First-principles data

Q: What does AM05 give for orthorhombic Ba2SrTi3O9 (space group Cmmm, No. 65) (remark: doubtful)?
A: The hole mass (harmonic mean over directions) is 1.116 m_e.

Task: estimate the PBEsol+U result for tetragonal Ba2TiZrO6 (space group P4/mmm, No. 123) (ε_[100] = -1%, uniaxial) (remark: doubtful).
Answer: hole mass (harmonic mean over directions) 1.253 m_e

Task: estimate the DFT (LDA) result for orthorhombic WMo3Te8 (space group Imm2, No. 44) (ε_[010] = -2.4%, uniaxial).
Answer: hole mass (harmonic mean over directions) 1.203 m_e

Task: estimate the rSCAN result for cubic LaPb2TaO6 (space group Fm-3m, No. 225).
Answer: hole mass (harmonic mean over directions) 0.551 m_e